{"compound": "CuNi3Sn3", "space_group": "Cm", "method": "PET-OMat-S (machine-learned potential)", "energy of formation [eV/atom]": -0.1}